Calculated properties

When Cd5ZnSe3Te3 (P3m1) is calculated with WC (remark: doubtful: the gap is so narrow that the bands may be crossed or inverted), the calculated smallest direct gap is 0.125 eV. We ran HSE06 on SrCa$_2$NP (P4/mmm) and found that its calculated band gap is 1.16 eV. When CaPdAu$_6$ (I4/mmm) is calculated with MS0, the formation energy is -0.30 eV/atom. We ran HSE06 on ordered LaYP$_{0.5}$Sb$_{0.5}$Bi (P2/m) (biaxially strained by +2.4% in the (100) plane) and found that its density of states within about 0.2 eV of the Fermi level is 0.092 states/eV per atom, its energy relative to the unstrained cell is 10.75 meV/atom and its mean in-plane stress, positive in tension is 2.241 GPa. We ran PBEsol on AgCuCo2O4 (P-6m2) (on the lattice of AgCuFe2O4) and found that its lowest optical phonon at the zone centre (negative if imaginary) is 56.52 cm⁻¹. We ran LDA on ZrNiSi$_2$ (P4/nmm) and found that its density of states within about 0.2 eV of the Fermi level is 0.601 states/eV per atom. We ran HSE06 on SrIrIn$_2$ (Cmcm) and found that its calculated band gap is 0.00 eV. We ran rev-vdW-DF2 on Sc$_2$GaN$_3$ (Immm) and found that its calculated smallest direct gap is 1.662 eV. We ran B3PW91 on K$_2$Ag$_2$ThS$_4$ (C2/m) (ε_[100] = -0.8%, uniaxial) and found that its calculated smallest direct gap is 2.869 eV. We ran PET-OMAD-S (machine-learned potential) on MgCd$_2$S$_2$Te (P3m1) and found that its volume is 27.0 Å³/atom. Experimentally, GaN (P63mc) has a thermal conductivity of 2.3 W/(cm K), or 230 W/(m K) (bulk), a thermal conductivity of 2 W/(cm K) (single crystal, 1e+18 carriers per cm³, in the basal plane, 298 K, n-type, laser flash) and a thermal conductivity of 200 W/(m K) (along c). When wurtzite gallium nitride is calculated with PET-OMat-S (machine-learned potential), the mean lattice thermal conductivity at 300 K is 190.4 W/(m K), the lattice thermal conductivity across the c axis at 300 K is 192.6 W/(m K), the lattice thermal conductivity along the c axis at 300 K is 186.1 W/(m K) and the mean lattice thermal conductivity at 300 K with a single isotope of each element is 250.9 W/(m K). We ran PBEsol on HfAlSe (P4/nmm) (keeping the HfGaSe lattice) and found that its calculated band gap is 0.00 eV. We ran PBEsol on Ni2CuAl (P4/mmm) and found that its volume is 11.1 Å³/atom. When Ga$_2$AlSb$_3$ (I-4m2) is calculated with CHGNet 0.3.0 (machine-learned potential), the volume is 29.8 Å³/atom. We ran r²SCAN on InAl$_5$AsSb$_5$ (P3m1) (at p = 3 GPa) and found that its calculated band gap is 1.03 eV. When SrIrRhO$_6$ (P312) is calculated with r²SCAN, the elastic constant C44 is 38.07 GPa and the largest spin moment on one atom is 0.843 μB. We ran PET-OMat-S (machine-learned potential) on Co$_3$In$_2$Ge (Cmmm) and found that its lowest optical phonon at the zone centre (negative if imaginary) is 70.51 cm⁻¹. When La$_2$NiZnB (P4/mmm) is calculated with HSEsol+SOC, the volume is 21.9 Å³/atom. We ran LDA on Fr$_2$LuAgI$_3$Br$_3$ (Fmm2) (remark: doubtful: it includes the strain energy of another functional's geometry) and found that its energy of mixing from Fr2LuAgBr6 and Fr2LuAgI6 in the Fm-3m structure is 7.859 meV/atom. When Rh$_3$PtAl$_4$ (Pmmm) (at p = 6 GPa) is calculated with HSE12, the calculated band gap is 0.00 eV. When SrPtSi$_3$ (I4mm) is calculated with RPA@r²SCAN (remark: doubtful: it includes the strain energy of another functional's geometry), the formation energy is -0.61 eV/atom. We ran r²SCAN on Ca$_6$Se$_3$S$_2$ (C2/m) and found that its highest zone-centre vibration of the computed cell is 253.9 cm⁻¹ and its energy of mixing from Ca6S5 and Ca6Se5 in the C2/m structure is 6.470 meV/atom. We ran r²SCAN on HfTaCd (P4/nmm) and found that its volume is 20.2 Å³/atom. When SrAl$_2$Te$_4$ (Cccm) is calculated with AM05, the mean electron effective mass is 0.32 m_e. We ran DD-r²SCANH on NaBrF2 (P63/mmc) (-1.5% uniaxial strain along [0001]) and found that its calculated band gap is 5.76 eV. We ran r²SCAN on TaTiNb$_4$Si$_4$ (P4/m) (biaxially strained by +0.5% in the (001) plane) (remark: without LO-TO splitting) and found that its highest zone-center phonon frequency is 478 cm-1. When ordered Ti$_2$Mo$_{0.5}$W$_{0.5}$C$_2$ (Pm) (biaxially strained by +0.75% in the (001) plane) is calculated with r²SCAN, the density of states within about 0.2 eV of the Fermi level is 0.291 states/eV per atom, the energy relative to the unstrained cell is 2.049 meV/atom and the mean in-plane stress, positive in tension is 3.525 GPa. We ran PET-MAD-S 1.6 (machine-learned potential) on MgLa$_4$Cu (P4/mmm) (remark: doubtful: it relaxed to a cell whose proportions differ from the given one's by over 8%) and found that its shear modulus (Hill average) is 9.66 GPa, its Young's modulus (Hill average) is 26.26 GPa, its elastic constant C11 is 40.20 GPa, its elastic constant C12 is 23.56 GPa, its elastic constant C13 is 29.29 GPa and its elastic constant C33 is 34.45 GPa. When Zr5Sn3O16 (P1) is calculated with PBEsol, the calculated band gap is 2.68 eV. When ZrCu$_2$Ga (P4/mmm) is calculated with PBEsol, the elastic Debye temperature is 326.8 K. We ran PET-OMat-S (machine-learned potential) on RhNiCuGa (F-43m) and found that its formation energy is -0.32 eV/atom. We ran optB88-vdW on WNi$_4$ (I4/m) and found that its density of states within about 0.2 eV of the Fermi level is 0.913 states/eV per atom.